Relaxed structures from a DFT study of TiF4 adsorbed on Al-terminated γ-TiAl(110) precovered with 17.5 F per nm²

They can include metastable forms and reference structures, such as a clean host or a free molecule. Learned potentials proposed many of the starting structures, and made any amorphous part.

A slab (Al48F28Ti37), relaxed in rev-vdW-DF2 with the first 48 atoms held:
113
Lattice="12.1905 0 0 -4.0635 11.2331 0 0 0 27.5" pbc="T T F"
Al 0 1.404 6
Al 4.064 1.404 6
Al 8.127 1.404 6
Al 0 4.212 6
Al 4.064 4.212 6
Al 8.127 4.212 6
Al 0 7.021 6
Al 4.064 7.021 6
Al 8.127 7.021 6
Al 0 9.829 6
Al 4.064 9.829 6
Al 8.127 9.829 6
Ti 2.032 0 7.404
Ti 6.095 0 7.404
Ti 10.159 0 7.404
Ti 2.032 2.808 7.404
Ti 6.095 2.808 7.404
Ti 10.159 2.808 7.404
Ti -2.032 5.617 7.404
Ti 2.032 5.617 7.404
Ti 6.095 5.617 7.404
Ti -2.032 8.425 7.404
Ti 2.032 8.425 7.404
Ti 6.095 8.425 7.404
Al 0 1.404 8.808
Al 4.064 1.404 8.808
Al 8.127 1.404 8.808
Al 0 4.212 8.808
Al 4.064 4.212 8.808
Al 8.127 4.212 8.808
Al 0 7.021 8.808
Al 4.064 7.021 8.808
Al 8.127 7.021 8.808
Al 0 9.829 8.808
Al 4.064 9.829 8.808
Al 8.127 9.829 8.808
Ti 2.032 0 10.212
Ti 6.095 0 10.212
Ti 10.159 0 10.212
Ti 2.032 2.808 10.212
Ti 6.095 2.808 10.212
Ti 10.159 2.808 10.212
Ti -2.032 5.617 10.212
Ti 2.032 5.617 10.212
Ti 6.095 5.617 10.212
Ti -2.032 8.425 10.212
Ti 2.032 8.425 10.212
Ti 6.095 8.425 10.212
Al 0.012 1.398 11.601
Al 4.051 1.367 11.642
Al 0.011 4.243 11.635
Al 4.06 4.225 11.587
Al 8.089 4.195 11.618
Al 4.101 7.019 11.587
Al 8.096 7.003 11.609
Al 8.092 9.823 11.582
Al 4.091 9.851 11.615
Al 8.149 1.434 11.684
Al -0.006 7.028 11.691
Al -0.003 9.808 11.651
Ti 6.163 0 12.91
Ti 2.051 2.793 12.857
Ti 5.995 2.858 12.924
Ti 10.073 5.582 12.939
Ti 2.134 5.651 12.919
Ti 2.188 8.397 12.93
Ti -2.117 11.175 12.932
Ti -2.178 8.429 12.955
Ti 6.085 8.432 13.002
Ti 10.174 0.009 13.059
Ti 10.397 2.789 13.089
Ti 6.078 5.625 13.097
Al -0.14 6.981 14.444
Al 0.055 9.771 14.425
Al 4.007 1.419 14.544
F 1.889 4.2 14.521
F 9.384 4.27 14.498
F 5.875 1.339 14.57
F 2.147 1.402 14.551
F -1.977 6.984 14.606
F 2.562 7.012 14.576
F -2.647 9.813 14.58
F 1.892 9.818 14.56
Al 0.06 4.059 14.691
Al 8.894 1.291 15.097
Al 7.581 4.312 15.054
Al 4.406 6.978 15.102
Al 7.697 9.894 15.1
Al 4.846 4.232 15.184
Al 7.167 6.989 15.248
Al 4.912 9.819 15.163
Al 11.53 1.574 15.283
F 0.008 8.377 15.639
F -0.113 11.149 15.627
F 7.949 2.654 15.73
F 0.032 5.63 15.682
F 4.013 2.712 15.819
F 0.16 0.149 16.041
F 8.145 8.333 15.971
F 3.91 8.54 15.967
F 3.946 11.19 15.96
F 0.295 2.893 16.136
F 3.845 5.466 16.059
F 8.16 5.711 16.161
F 6.161 4.135 16.392
F 5.824 7.025 16.438
F 6.239 9.88 16.388
F 10.134 1.536 16.459
F 10.09 4.253 17.485
F -1.919 7.163 17.655
Ti 9.771 5.686 18.476
F 8.106 5.77 19.036
F -1.407 5.538 19.902

A slab (Al48F28Ti37), relaxed in rev-vdW-DF2 with the first 48 atoms held:
113
Lattice="12.1905 0 0 -4.0635 11.2331 0 0 0 27.5" pbc="T T F"
Al 0 1.404 6
Al 4.064 1.404 6
Al 8.127 1.404 6
Al 0 4.212 6
Al 4.064 4.212 6
Al 8.127 4.212 6
Al 0 7.021 6
Al 4.064 7.021 6
Al 8.127 7.021 6
Al 0 9.829 6
Al 4.064 9.829 6
Al 8.127 9.829 6
Ti 2.032 0 7.404
Ti 6.095 0 7.404
Ti 10.159 0 7.404
Ti 2.032 2.808 7.404
Ti 6.095 2.808 7.404
Ti 10.159 2.808 7.404
Ti -2.032 5.617 7.404
Ti 2.032 5.617 7.404
Ti 6.095 5.617 7.404
Ti -2.032 8.425 7.404
Ti 2.032 8.425 7.404
Ti 6.095 8.425 7.404
Al 0 1.404 8.808
Al 4.064 1.404 8.808
Al 8.127 1.404 8.808
Al 0 4.212 8.808
Al 4.064 4.212 8.808
Al 8.127 4.212 8.808
Al 0 7.021 8.808
Al 4.064 7.021 8.808
Al 8.127 7.021 8.808
Al 0 9.829 8.808
Al 4.064 9.829 8.808
Al 8.127 9.829 8.808
Ti 2.032 0 10.212
Ti 6.095 0 10.212
Ti 10.159 0 10.212
Ti 2.032 2.808 10.212
Ti 6.095 2.808 10.212
Ti 10.159 2.808 10.212
Ti -2.032 5.617 10.212
Ti 2.032 5.617 10.212
Ti 6.095 5.617 10.212
Ti -2.032 8.425 10.212
Ti 2.032 8.425 10.212
Ti 6.095 8.425 10.212
Al 4.114 1.415 11.537
Al 8.084 1.39 11.586
Al 4.11 4.196 11.578
Al 8.085 4.223 11.588
Al 4.096 7.018 11.558
Al 8.119 7.062 11.615
Al 4.072 9.818 11.574
Al 8.078 9.902 11.621
Al 0.031 9.771 11.653
Al -0.019 1.436 11.782
Al 0.008 4.204 11.786
Al -0.015 6.999 11.849
Ti 2.203 0.115 12.843
Ti 6.084 2.725 12.882
Ti 6.095 5.7 12.902
Ti 6.086 8.5 12.942
Ti 2.24 8.346 13.028
Ti -2.189 8.498 13
Ti 2.13 11.13 12.988
Ti 9.963 0.11 13.134
Ti 2.214 2.788 13.064
Ti 9.876 2.819 13.146
Ti 2.234 5.511 13.063
Ti 9.868 5.591 13.285
Al 0.105 9.592 14.249
Al 7.79 4.195 14.387
F 3.079 6.991 14.445
F -2.583 10.274 14.386
Al -0.245 4.13 14.506
F 3.009 4.111 14.504
F 5.541 1.239 14.551
F 2.895 1.314 14.645
Al 7.84 10.136 14.611
Al -0.425 6.871 14.793
F 5.087 8.869 14.825
F 0.949 5.538 14.945
F 2.689 9.996 14.913
F 8.871 0.018 15.022
F 0.985 8.105 15.003
F -1.259 8.559 15.013
Al 11.401 1.485 15.106
F 0.739 2.599 15.055
Al 4.977 4.312 15.062
Al 7.637 6.926 15.147
Al 4.686 7.055 15.378
F 8.071 8.681 15.627
F 0.229 10.606 15.687
Al 8.756 2.089 15.797
Al 4.2 1.184 15.869
F 6.64 4.324 15.936
F 0.046 0.134 15.976
Al 4.076 9.885 16
F 4.539 2.908 16.069
Ti 9.925 5.246 16.06
F 4.26 5.519 16.215
F -0.673 4.107 16.319
F 6.206 7.165 16.344
F 7.368 1.449 16.523
F -0.894 6.625 16.52
F 3.732 8.163 16.525
F 10.315 1.579 16.58
F 8.549 6.441 16.695
F 8.953 3.675 16.767
F 3.684 1.004 17.435
F 4.581 10.413 17.48

A slab (Al48F28Ti37), relaxed in rev-vdW-DF2 with the first 48 atoms held:
113
Lattice="12.1905 0 0 -4.0635 11.2331 0 0 0 27.5" pbc="T T F"
Al 0 1.404 6
Al 4.064 1.404 6
Al 8.127 1.404 6
Al 0 4.212 6
Al 4.064 4.212 6
Al 8.127 4.212 6
Al 0 7.021 6
Al 4.064 7.021 6
Al 8.127 7.021 6
Al 0 9.829 6
Al 4.064 9.829 6
Al 8.127 9.829 6
Ti 2.032 0 7.404
Ti 6.095 0 7.404
Ti 10.159 0 7.404
Ti 2.032 2.808 7.404
Ti 6.095 2.808 7.404
Ti 10.159 2.808 7.404
Ti -2.032 5.617 7.404
Ti 2.032 5.617 7.404
Ti 6.095 5.617 7.404
Ti -2.032 8.425 7.404
Ti 2.032 8.425 7.404
Ti 6.095 8.425 7.404
Al 0 1.404 8.808
Al 4.064 1.404 8.808
Al 8.127 1.404 8.808
Al 0 4.212 8.808
Al 4.064 4.212 8.808
Al 8.127 4.212 8.808
Al 0 7.021 8.808
Al 4.064 7.021 8.808
Al 8.127 7.021 8.808
Al 0 9.829 8.808
Al 4.064 9.829 8.808
Al 8.127 9.829 8.808
Ti 2.032 0 10.212
Ti 6.095 0 10.212
Ti 10.159 0 10.212
Ti 2.032 2.808 10.212
Ti 6.095 2.808 10.212
Ti 10.159 2.808 10.212
Ti -2.032 5.617 10.212
Ti 2.032 5.617 10.212
Ti 6.095 5.617 10.212
Ti -2.032 8.425 10.212
Ti 2.032 8.425 10.212
Ti 6.095 8.425 10.212
Al 4.105 1.384 11.547
Al 4.071 7.03 11.547
Al 4.043 9.821 11.545
Al 8.088 1.393 11.591
Al 4.1 4.19 11.561
Al 8.079 4.216 11.588
Al 8.092 7.054 11.611
Al 0.022 9.781 11.657
Al 8.13 9.896 11.692
Al -0.008 1.442 11.764
Al 0.012 4.184 11.812
Al 0.018 6.981 11.808
Ti 6.074 2.728 12.89
Ti 6.046 5.682 12.869
Ti -2.122 8.361 12.937
Ti 6.012 8.497 12.878
Ti 10.01 0.04 12.996
Ti 2.16 0.096 12.959
Ti 2.279 2.807 13.046
Ti 2.218 8.379 13.039
Ti 2.112 11.16 12.976
Ti 9.878 2.815 13.15
Ti 2.224 5.507 13.058
Ti 9.859 5.581 13.276
Al 0.019 9.671 14.265
Al 7.798 4.192 14.387
F 2.98 6.947 14.428
Al 8.108 10.271 14.445
F 2.981 4.13 14.527
F 5.644 1.286 14.603
F 3.063 1.515 14.613
Al -0.25 4.051 14.57
Al -0.431 6.893 14.739
F 5.54 9.733 14.698
F 2.776 9.927 14.728
F 0.898 5.538 14.917
F -2.455 10.864 14.853
Al 7.81 6.936 14.983
F 0.913 8.172 14.991
F -1.363 8.678 14.951
Al 4.987 4.322 15.077
Al 4.774 7.023 15.086
F 8.385 0.536 15.199
Al 11.165 1.496 15.197
F 0.573 2.449 15.253
F 8.228 8.713 15.28
F 0.331 10.668 15.689
Al 4.167 10.08 15.846
Al 4.274 1.251 15.906
F 6.649 4.464 15.924
F 6.333 7.256 16.043
F 7.614 11.168 15.973
Al 8.475 2.225 16.082
Ti 9.925 5.322 16.069
F 4.323 5.624 16.143
F 4.074 8.316 16.134
F 4.59 2.977 16.151
F -0.691 4.183 16.372
F -0.884 6.713 16.468
F 8.614 6.601 16.642
F 10.114 1.705 16.677
F 8.909 3.849 16.897
F 7.086 1.847 16.956
F 3.641 1.035 17.423
F 4.317 10.507 17.436

A slab (Al48F28Ti37), relaxed in rev-vdW-DF2 with the first 48 atoms held:
113
Lattice="12.1905 0 0 -4.0635 11.2331 0 0 0 27.5" pbc="T T F"
Al 0 1.404 6
Al 4.064 1.404 6
Al 8.127 1.404 6
Al 0 4.212 6
Al 4.064 4.212 6
Al 8.127 4.212 6
Al 0 7.021 6
Al 4.064 7.021 6
Al 8.127 7.021 6
Al 0 9.829 6
Al 4.064 9.829 6
Al 8.127 9.829 6
Ti 2.032 0 7.404
Ti 6.095 0 7.404
Ti 10.159 0 7.404
Ti 2.032 2.808 7.404
Ti 6.095 2.808 7.404
Ti 10.159 2.808 7.404
Ti -2.032 5.617 7.404
Ti 2.032 5.617 7.404
Ti 6.095 5.617 7.404
Ti -2.032 8.425 7.404
Ti 2.032 8.425 7.404
Ti 6.095 8.425 7.404
Al 0 1.404 8.808
Al 4.064 1.404 8.808
Al 8.127 1.404 8.808
Al 0 4.212 8.808
Al 4.064 4.212 8.808
Al 8.127 4.212 8.808
Al 0 7.021 8.808
Al 4.064 7.021 8.808
Al 8.127 7.021 8.808
Al 0 9.829 8.808
Al 4.064 9.829 8.808
Al 8.127 9.829 8.808
Ti 2.032 0 10.212
Ti 6.095 0 10.212
Ti 10.159 0 10.212
Ti 2.032 2.808 10.212
Ti 6.095 2.808 10.212
Ti 10.159 2.808 10.212
Ti -2.032 5.617 10.212
Ti 2.032 5.617 10.212
Ti 6.095 5.617 10.212
Ti -2.032 8.425 10.212
Ti 2.032 8.425 10.212
Ti 6.095 8.425 10.212
Al 0.005 1.39 11.583
Al 4.051 1.371 11.635
Al 8.165 1.423 11.612
Al 0.012 4.248 11.642
Al 4.05 4.219 11.604
Al 4.097 7.021 11.582
Al 8.097 7.001 11.622
Al 4.092 9.848 11.602
Al 8.088 9.824 11.587
Al 8.107 4.183 11.687
Al 0.004 7.043 11.653
Al 0.008 9.822 11.69
Ti 6.185 0.033 12.936
Ti 2.009 2.821 12.857
Ti 10.261 2.75 12.926
Ti 10.094 5.614 12.914
Ti 2.111 5.674 12.935
Ti -2.179 8.451 12.934
Ti -2.139 11.195 12.918
Ti 2.189 8.418 12.953
Ti 6.071 8.428 13.006
Ti 5.858 2.824 13.079
Ti 6.099 5.611 13.077
Ti 6.129 11.223 13.08
Al -0.053 7.073 14.433
Al 0.144 9.864 14.434
F 2.174 1.412 14.521
F 6.876 1.357 14.489
Al 0.058 4.197 14.551
F 1.92 4.213 14.552
F 10.381 4.275 14.573
F -1.888 7.03 14.566
F 2.645 7.031 14.588
F -2.569 9.831 14.573
F 1.985 9.862 14.603
Al 4.003 1.552 14.67
Al 8.682 1.316 15.055
Al 7.376 4.34 15.094
Al 4.488 6.958 15.115
Al 7.775 9.873 15.094
Al 11.423 1.387 15.179
Al 7.267 7.006 15.159
Al 4.738 4.036 15.275
Al 5.005 9.837 15.264
F 0.117 5.696 15.641
F 0.028 8.47 15.637
F 8.31 2.967 15.729
F -0.021 11.217 15.663
F 0.071 2.897 15.816
F 8.259 8.301 15.939
F 3.911 5.453 16.041
F 8.261 5.657 16.025
F 4.024 8.506 16.013
F 0.219 0.143 16.056
F 3.797 2.703 16.133
F 4.048 11.148 16.111
F 10.103 1.473 16.378
F 5.947 6.965 16.395
F 6.363 9.825 16.435
F 6.13 4.042 16.457
F -1.822 7.168 17.649
F 10.276 4.273 17.675
Ti 9.856 5.743 18.553
F 8.141 5.805 18.936
F -1.445 5.729 20.068

A slab (Al48F28Ti37), relaxed in rev-vdW-DF2 with the first 48 atoms held:
113
Lattice="12.1905 0 0 -4.0635 11.2331 0 0 0 27.5" pbc="T T F"
Al 0 1.404 6
Al 4.064 1.404 6
Al 8.127 1.404 6
Al 0 4.212 6
Al 4.064 4.212 6
Al 8.127 4.212 6
Al 0 7.021 6
Al 4.064 7.021 6
Al 8.127 7.021 6
Al 0 9.829 6
Al 4.064 9.829 6
Al 8.127 9.829 6
Ti 2.032 0 7.404
Ti 6.095 0 7.404
Ti 10.159 0 7.404
Ti 2.032 2.808 7.404
Ti 6.095 2.808 7.404
Ti 10.159 2.808 7.404
Ti -2.032 5.617 7.404
Ti 2.032 5.617 7.404
Ti 6.095 5.617 7.404
Ti -2.032 8.425 7.404
Ti 2.032 8.425 7.404
Ti 6.095 8.425 7.404
Al 0 1.404 8.808
Al 4.064 1.404 8.808
Al 8.127 1.404 8.808
Al 0 4.212 8.808
Al 4.064 4.212 8.808
Al 8.127 4.212 8.808
Al 0 7.021 8.808
Al 4.064 7.021 8.808
Al 8.127 7.021 8.808
Al 0 9.829 8.808
Al 4.064 9.829 8.808
Al 8.127 9.829 8.808
Ti 2.032 0 10.212
Ti 6.095 0 10.212
Ti 10.159 0 10.212
Ti 2.032 2.808 10.212
Ti 6.095 2.808 10.212
Ti 10.159 2.808 10.212
Ti -2.032 5.617 10.212
Ti 2.032 5.617 10.212
Ti 6.095 5.617 10.212
Ti -2.032 8.425 10.212
Ti 2.032 8.425 10.212
Ti 6.095 8.425 10.212
Al 0.004 1.399 11.605
Al 4.06 1.368 11.639
Al 8.176 1.435 11.633
Al 4.06 4.217 11.604
Al 8.078 4.181 11.626
Al 0.004 4.251 11.638
Al 4.104 7.022 11.585
Al 8.093 7.003 11.602
Al 4.099 9.844 11.61
Al 8.087 9.832 11.584
Al -0.004 7.034 11.68
Al 0.004 9.816 11.684
Ti 2.032 2.81 12.842
Ti 6.18 0.007 12.92
Ti 10.074 5.614 12.912
Ti 2.131 5.652 12.924
Ti -2.187 8.447 12.94
Ti 2.18 8.405 12.945
Ti -2.128 11.202 12.924
Ti 6.112 8.419 13.022
Ti 5.883 2.841 13.082
Ti 10.372 2.776 13.075
Ti 6.089 5.621 13.061
Ti 6.087 11.225 13.078
F 6.864 1.306 14.447
F 9.388 4.304 14.425
Al -0.123 7.016 14.413
Al 0.118 9.837 14.421
F 2.207 1.429 14.523
F 1.856 4.193 14.525
F -1.962 7.013 14.583
F 2.62 7.01 14.575
F -2.61 9.845 14.578
F 1.954 9.842 14.592
Al 4.031 1.58 14.7
Al 0.033 4.041 14.685
Al 8.66 1.294 15.101
Al 7.588 4.313 15.101
Al 4.455 6.955 15.101
Al 7.748 9.896 15.111
Al 4.984 9.839 15.239
Al 11.408 1.563 15.294
Al 4.838 4.055 15.3
Al 7.225 7.039 15.25
F 0 5.64 15.629
F -0.019 8.426 15.607
F -0.021 11.209 15.643
F 8.137 2.811 15.922
F 0.171 0.188 16.004
F 3.899 5.441 16.006
F 8.232 8.347 15.998
F 3.985 8.516 15.965
F 3.835 2.732 16.136
F 0.189 2.91 16.142
F 8.181 5.73 16.096
F 3.999 11.117 16.149
F 5.874 6.999 16.43
F 6.325 9.858 16.433
F 10.074 1.466 16.464
F 6.181 4.159 16.456
F 6.058 1.313 17.508
F 1.848 9.648 17.674
Ti 2.32 11.126 18.51
F 3.989 11.061 19.058
F 5.367 0.023 19.936

A slab (Al48F28Ti37), relaxed in rev-vdW-DF2 with the first 48 atoms held:
113
Lattice="12.1905 0 0 -4.0635 11.2331 0 0 0 27.5" pbc="T T F"
Al 0 1.404 6
Al 4.064 1.404 6
Al 8.127 1.404 6
Al 0 4.212 6
Al 4.064 4.212 6
Al 8.127 4.212 6
Al 0 7.021 6
Al 4.064 7.021 6
Al 8.127 7.021 6
Al 0 9.829 6
Al 4.064 9.829 6
Al 8.127 9.829 6
Ti 2.032 0 7.404
Ti 6.095 0 7.404
Ti 10.159 0 7.404
Ti 2.032 2.808 7.404
Ti 6.095 2.808 7.404
Ti 10.159 2.808 7.404
Ti -2.032 5.617 7.404
Ti 2.032 5.617 7.404
Ti 6.095 5.617 7.404
Ti -2.032 8.425 7.404
Ti 2.032 8.425 7.404
Ti 6.095 8.425 7.404
Al 0 1.404 8.808
Al 4.064 1.404 8.808
Al 8.127 1.404 8.808
Al 0 4.212 8.808
Al 4.064 4.212 8.808
Al 8.127 4.212 8.808
Al 0 7.021 8.808
Al 4.064 7.021 8.808
Al 8.127 7.021 8.808
Al 0 9.829 8.808
Al 4.064 9.829 8.808
Al 8.127 9.829 8.808
Ti 2.032 0 10.212
Ti 6.095 0 10.212
Ti 10.159 0 10.212
Ti 2.032 2.808 10.212
Ti 6.095 2.808 10.212
Ti 10.159 2.808 10.212
Ti -2.032 5.617 10.212
Ti 2.032 5.617 10.212
Ti 6.095 5.617 10.212
Ti -2.032 8.425 10.212
Ti 2.032 8.425 10.212
Ti 6.095 8.425 10.212
Al 0.004 1.4 11.603
Al 4.059 1.365 11.637
Al 8.176 1.435 11.625
Al 0.003 4.249 11.638
Al 4.06 4.217 11.603
Al 8.079 4.182 11.631
Al 4.103 7.018 11.584
Al 8.091 7.006 11.609
Al 4.097 9.846 11.602
Al 8.086 9.828 11.585
Al -0.003 7.034 11.682
Al 0.004 9.815 11.68
Ti 2.032 2.807 12.841
Ti 6.18 0.004 12.911
Ti 2.129 5.648 12.923
Ti 10.075 5.609 12.917
Ti -2.18 8.444 12.943
Ti 2.188 8.402 12.939
Ti -2.131 11.199 12.923
Ti 6.079 8.431 13.022
Ti 5.883 2.839 13.072
Ti 10.372 2.775 13.08
Ti 6.102 5.622 13.074
Ti 6.102 11.23 13.057
F 6.867 1.312 14.425
F 9.391 4.308 14.443
Al -0.118 7.013 14.418
Al 0.124 9.834 14.412
F 2.207 1.425 14.524
F 1.859 4.188 14.522
F -1.954 7.008 14.59
F 2.61 7.005 14.577
F -2.617 9.84 14.574
F 1.963 9.837 14.582
Al 4.032 1.576 14.683
Al 0.035 4.036 14.7
Al 8.667 1.305 15.098
Al 7.594 4.322 15.094
Al 4.444 6.955 15.108
Al 7.737 9.893 15.098
Al 7.207 7.014 15.234
Al 4.967 9.809 15.247
Al 11.418 1.56 15.297
Al 4.846 4.055 15.291
F 0.019 5.64 15.64
F 0.019 8.424 15.605
F 0.001 11.21 15.628
F 8.118 2.806 15.918
F 0.165 0.174 16.003
F 3.894 5.43 16.001
F 8.208 8.335 15.965
F 3.96 8.502 15.998
F 3.875 2.709 16.139
F 0.23 2.882 16.133
F 8.193 5.734 16.138
F 4.013 11.119 16.091
F 5.867 6.992 16.43
F 6.318 9.851 16.427
F 10.073 1.459 16.453
F 6.182 4.152 16.458
F 10.206 4.316 17.499
F -1.839 7.212 17.682
Ti 9.872 5.73 18.507
F 8.197 5.793 19.035
F -1.319 5.589 19.944

A slab (Al48F24Ti36), relaxed in rev-vdW-DF2 with the first 48 atoms held:
108
Lattice="12.1905 0 0 -4.0635 11.2331 0 0 0 27.5" pbc="T T F"
Al 0 1.404 6
Al 4.064 1.404 6
Al 8.127 1.404 6
Al 0 4.212 6
Al 4.064 4.212 6
Al 8.127 4.212 6
Al 0 7.021 6
Al 4.064 7.021 6
Al 8.127 7.021 6
Al 0 9.829 6
Al 4.064 9.829 6
Al 8.127 9.829 6
Ti 2.032 0 7.404
Ti 6.095 0 7.404
Ti 10.159 0 7.404
Ti 2.032 2.808 7.404
Ti 6.095 2.808 7.404
Ti 10.159 2.808 7.404
Ti -2.032 5.617 7.404
Ti 2.032 5.617 7.404
Ti 6.095 5.617 7.404
Ti -2.032 8.425 7.404
Ti 2.032 8.425 7.404
Ti 6.095 8.425 7.404
Al 0 1.404 8.808
Al 4.064 1.404 8.808
Al 8.127 1.404 8.808
Al 0 4.212 8.808
Al 4.064 4.212 8.808
Al 8.127 4.212 8.808
Al 0 7.021 8.808
Al 4.064 7.021 8.808
Al 8.127 7.021 8.808
Al 0 9.829 8.808
Al 4.064 9.829 8.808
Al 8.127 9.829 8.808
Ti 2.032 0 10.212
Ti 6.095 0 10.212
Ti 10.159 0 10.212
Ti 2.032 2.808 10.212
Ti 6.095 2.808 10.212
Ti 10.159 2.808 10.212
Ti -2.032 5.617 10.212
Ti 2.032 5.617 10.212
Ti 6.095 5.617 10.212
Ti -2.032 8.425 10.212
Ti 2.032 8.425 10.212
Ti 6.095 8.425 10.212
Al 0.014 1.397 11.6
Al 4.052 1.366 11.642
Al 0.013 4.245 11.634
Al 4.059 4.226 11.581
Al 8.088 4.194 11.613
Al 4.102 7.024 11.585
Al 8.097 7.002 11.605
Al 8.093 9.824 11.582
Al 4.093 9.85 11.619
Al 8.148 1.433 11.687
Al -0.007 7.027 11.69
Al -0.003 9.808 11.652
Ti 6.162 0.001 12.915
Ti 2.054 2.794 12.856
Ti 5.989 2.864 12.926
Ti 10.072 5.582 12.938
Ti 2.141 5.655 12.917
Ti 2.185 8.399 12.933
Ti -2.117 11.173 12.932
Ti -2.184 8.43 12.956
Ti 6.102 8.425 13.014
Ti 10.172 0.005 13.063
Ti 10.4 2.788 13.082
Ti 6.062 5.626 13.078
Al -0.143 6.986 14.434
Al 0.053 9.77 14.423
F 2.143 1.401 14.549
Al 4.005 1.418 14.546
F 1.893 4.204 14.519
F 9.376 4.256 14.487
F 5.872 1.339 14.576
F -1.982 6.986 14.608
F 2.566 7.018 14.575
F -2.647 9.815 14.585
F 1.889 9.817 14.567
Al 0.063 4.065 14.67
Al 8.892 1.288 15.094
Al 7.569 4.298 15.051
Al 4.412 6.983 15.097
Al 7.701 9.888 15.11
Al 4.826 4.224 15.171
Al 4.918 9.825 15.169
Al 11.529 1.58 15.27
Al 7.18 7.008 15.262
F -0.011 8.378 15.644
F -0.119 11.147 15.627
F 7.944 2.65 15.734
F 0.026 5.632 15.665
F 3.999 2.708 15.825
F 0.155 0.158 16.039
F 3.845 5.47 16.05
F 8.164 8.339 16.008
F 3.915 8.543 15.968
F 3.953 11.193 15.977
F 0.278 2.911 16.132
F 8.136 5.695 16.111
F 6.143 4.129 16.376
F 5.826 7.022 16.438
F 6.244 9.883 16.398
F 10.135 1.575 16.455
